| Formula | Symmetry | System | Method | Result |
|---|---|---|---|---|
| Zr6RuAl2 | P-62m | - | r²SCAN | volume per atom 20.6 Å^3/atom |
| palladium bromide | Pnnm | temperature: 600, bands: hse06, carriers: electrons, doping: 19 | r²SCAN's bands fitted to HSE06's (with spin-orbit coupling) | HSE06 band gap of the underlying bands, including spin–orbit coupling 1.91 eV |